Simulation summary

Q: What does hybrid DFT (HSE06) give for the (1 0 0) surface plane of Ir8Rh2Co in C2/m (slab thickness = 13.2 Å)?
A: The work function is 4.88 eV.

Q: What does DFT (PBEsol) give for the (11-20) surface of InGaTe in P3m1 (6.2 Å film)?
A: The work function is 3.83 eV.

Task: estimate the DFT (r2SCAN) result for a neutral vacant Ca site in SrCaAg2 in Pmma (32-atom supercell).
Answer: density of states within about 0.4 eV of the Fermi level 0.531 states/eV per atom

Task: estimate the hybrid DFT (HSE06) result for a neutral vacant O site (next to 3 Ga and 1 Sc) in Sc2Ga2GeO8 in C2/m (26-atom supercell).
Answer: calculated widest gap near the Fermi level 3.236 eV and calculated gap between filled and empty levels 3.236 eV

Q: What does optB86b-vdW give for a neutral vacant In site in In2GaTe3 in P-3m1 (24-atom supercell, elemental reference states) (remark: doubtful: it includes the strain energy of another functional's geometry)?
A: The formation energy is 0.58 eV.

Q: What does WC give for the (10-10) surface plane of Fe3In in P63/mmc (slab thickness = 9.3 Å) (remark: doubtful: it includes the strain energy of another functional's geometry)?
A: The surface energy is 1.89 J/m2.

Task: estimate the DFT (PBEsol) result for a neutral Ti vacancy in Hf2Ti3Rh in R-3m (24-atom cell).
Answer: mean outward shift of the defect site's first shell of neighbours -0.022 Å and largest shift of a host atom 0.144 Å

Q: What does hybrid DFT (HSE06) give for Au substituting for Pb (6-fold site) in PbS in P21/m (1 in 16) (remark: doubtful: it includes the strain energy of another functional's geometry)?
A: The substitution energy is 2.11 eV.

Q: What does MS0 give for MgCuSb in P63mc?
A: The calculated band gap is 0.00 eV.

Task: estimate the r2SCAN+D3(BJ) result for a sheet of InGaS2Se in Cmc21 (3 layers).
Answer: calculated smallest direct gap 2.230 eV

Q: What does hybrid DFT (HSE06) give for a neutral Hf vacancy (next to 4 C and 2 N) in Hf2Ta2C3N in Pmmm (32-atom cell, from the pure elements) (remark: doubtful: it includes the strain energy of another functional's geometry)?
A: The formation energy is 5.89 eV.

Q: What does HSE06+D3(BJ) give for Ta3TeSe5 in Cm?
A: The volume is 20.9 Å³/atom.